Calculated properties

1. 1T-ZrS₂, Sc replacing Zr, defect formation energy minimized over growth conditions: r2SCAN+rVV10 with HSE06 band edges E_form at the VBM (q = +1) 1.69 eV, E_form at the VBM (q = 0) 1.37 eV, E_form at the VBM (q = -1) 1.39 eV
2. Rb3MnH5 in I4/mcm, (101) surface, ending in half a plane of H over H and Rb, from the bulk band edges: HSE06 ionization potential (IP) 4.87 eV
3. monoclinic ZrO₂, Cl–H defect pair (Cl_O–Hᵢ): PBE0 (remark: at or just beyond a band edge in HSE06) trap level E_t − E_v (−/2−) 5.63 eV, trap depth E_c − E_t (−/2−) 0.34 eV
4. 4H-SiC in P63mc, Be on Si's site next to P on Si's site: r²SCAN binding energy for Be_Si⁻ + P_Si⁺ → (Be_Si–P_Si)⁰ (positive = bound) 0.58 eV, binding energy for Be_Si²⁻ + P_Si⁺ → (Be_Si–P_Si)⁻ (positive = bound) 0.99 eV